formula  system  method  remark  Fermi level position above the GaAs VBM where the stable charge state changes between +1 and 0 [eV]  trap level (+1/0) below EC of GaAs [eV]  Fermi level above the amorphous Al2O3 VBM at which charge states +1 and 0 have equal formation energy [eV]  separation between the amorphous Al2O3 conduction-band edge and the +1/0 trap level, EC − Et [eV]  Fermi level position above the GaAs VBM where the stable charge state changes between 0 and -1 [eV]  trap level (0/-1) below EC of GaAs [eV]
a Ga dangling bond (backed by two As and one O) near the interface of Al2O3 on Ga-terminated GaAs(001)  0.7 Å into the GaAs from interface 1, the upper cation-terminated (001) face of GaAs against Al2O3  HSE06  one site in one model; a metastable level; this method failed its lab check on Si and SiC  1.15  0.10  3.91  1.53  1.12  0.13